compound & space group & method & alloy formation enthalpy from the P-6m2 parent compounds NaBC and LiBC [meV per atom] \\
\hline
NaLiB2C2 & Pmm2 & GAM & 36.26 \\